## C3Si2 (space group Imm2, orthorhombic)
HISS results
calculated bandgap energy: 0.0 eV

## AuCs5O2Se (space group P4/mmm, tetragonal)
HSE06 results
enthalpy of formation: -1.0 eV/atom

## NiSi2 (space group Fm-3m), +6.75% shear strain between [110] and [001]
PBEsol+DMFT results
maximum long-time d-shell magnetic moment in the paramagnetic phase: 0.023 μ_B
highest instantaneous on-site magnetic moment of the d electrons: 0.976 μ_B
quasiparticle mass renormalisation: 1.062

## GeZr2S3Se3 (space group P3m1, trigonal), (10-10)-plane biaxial strain: -0.75%
HISS results
calculated minimum direct band gap: 1.659 eV

## WVSe2Te2 (space group P3m1, trigonal)
MS-PBEl results
maximum site-projected spin moment: 1.081 μ_B

## BiAgPb (space group P63mc, hexagonal)
WC results
remark: doubtful: it includes the strain energy of another functional's geometry
enthalpy of formation: 0.1 eV/atom

## Al7P2As3Sb2 (space group R3m, rhombohedral)
HISS results
calculated minimum direct band gap: 1.757 eV
hole effective mass (harmonic mean over directions): 0.293 m_e

## AlCsSi (space group P-6m2, hexagonal)
PBEsol results
enthalpy of formation: 0.0 eV/atom

## InKTe2 (space group I4/mcm, tetragonal)
r2SCAN results
remark: without LO-TO splitting
highest optical phonon frequency at Γ: 187 cm^-1

## Li2CsSb (space group Pmmn, orthorhombic)
rMS-RPBEl results
remark: doubtful: the cell isn't fully relaxed
enthalpy of formation: -0.6 eV/atom

## Sc6Ca2O (space group Fm-3m, cubic)
MACE-MPA-0 (machine-learned potential) results
enthalpy of formation: -0.4 eV/atom

## Sc2Mg3O6 (space group R3m, rhombohedral)
r2SCAN results
m_e*: 0.79 m_e